First-principles data

When rutile GeO2 is calculated with RPA@r2SCAN, the energy difference ΔE with respect to the Pa-3 phase is -237.2 meV per atom.